Computed values

Q: What does MACE-MPA-0 (machine-learned potential) give for Pb3Zn3S2Se4 (Cm)?
A: The cell volume per atom is 29.4 Å³ per atom.

Q: What does vdW-DF2 give for TiMnFe4 (F-43m) (remark: doubtful)?
A: The ΔH_f is -0.12 eV per atom.

Task: estimate the DFT (LDA) result for C5H8N4O4 (Cc) (under 6 GPa).
Answer: m_e* 3.39 m0

Q: What does DFT-PBEsol give for Mg2Pt4B (Cmmm) (biaxial ε_∥ = -2%, (001) plane)?
A: The average DOS within approximately ±0.2 eV of the Fermi level is 0.297 states/eV per atom, the energy difference ΔE with respect to the unstrained lattice is 14.65 meV/atom and the mean in-plane stress σ_∥ (positive = tensile) is -8.289 GPa.